DFT results

r2SCAN gives an In atom (bonded to 6 O; 3.78 Å from the defect) at interstitial H (charge -1; as H on metal; nearest metals Ga at 1.6 Å, Ga at 2.1 Å, Zn at 3.3 Å, In at 3.3 Å and Ga at 3.3 Å) in amorphous InGaZnO4 (remark: not checked against measurements; a learned potential made the glass; usually not the lowest form at this charge; without the cell's charged background, about 0.2 eV higher per unit of positive charge; with the core hole its sign may differ) an initial-state contribution to the In 1s binding energy shift from the average over In atoms in the defect-free film of -0.19 eV and an In 1s binding energy shift in the initial-state approximation, relative to the same atom without the defect of 0.07 eV.